DFT results

crystal & space group & system & theory & result \\
\hline
Mg3 S2 Se1 & #164 & temperature: 900, bands: hse06, carriers: holes, doping: 19 & perturbation theory (r2SCAN) & electronic contribution to the dielectric constant as entered in AMSET 5.2 \\
lithium copper antimonide (Li2CuSb) & #216 & - & DFT-PBEsol & compression modulus 59 GPa \\